[r2SCAN, at 300 K with vibrations] Eu2Cu3Ag6In8 [R-3m]: volume at 300 K with vibrations by r2SCAN = 20.79 Å³ per atom